crystal & case & method & remark & result \\
\hline
clean Al(111) + 3.6 F/nm² & recoil ejection of F from the surface, F recoil perpendicular to and away from the surface, outermost site, 1 F–Al surface bond, cell area 0.83 nm², 0 K & r2SCAN molecular dynamics & not checked against measurements & outward kinetic energy left to the F once it has escaped (estimated after a recoil of 7.732 eV) 0.03 eV; outward kinetic energy left to the F once it has escaped (estimated after a recoil of 9.473 eV) 2.26 eV \\
amorphous HfO$_{2}$ after 0.8 per nm² O-to-2 F replacements on the bare surface & recoil ejection of F from the surface, F atom 0.57 Å below the topmost atom, with 2 F-Hf bonds to the surface, recoil along the outward surface normal, 1.19 nm² cell, 0 K & r2SCAN molecular dynamics & not checked against measurements; a learned potential made the glass & outward kinetic energy left to the F once it has escaped (estimated after a recoil of 10.75 eV) 1.92 eV \\
hydroxylated α-Al2O3(0001), with 15.3 bridging OH per nm², then modified (added HF: 0.7 per nm²) & recoil ejection of F from the surface, F atom 3.22 Å below the topmost atom, with 2 F-Al bonds to the surface, recoil along the outward surface normal, 1.37 nm² cell, 0 K & r2SCAN molecular dynamics & not checked against measurements & outward kinetic energy left to the F once it has escaped (estimated after a recoil of 10.11 eV) 0.64 eV; outward kinetic energy left to the F once it has escaped (estimated after a recoil of 11.15 eV) 1.68 eV \\